{"formula": "indium sulfide", "case": "two-dimensional structure, bilayer, one layer rotated by 180°, S directly above In", "xc": "PBE+D3(BJ)", "theoretical energy gap [eV]": 0.88}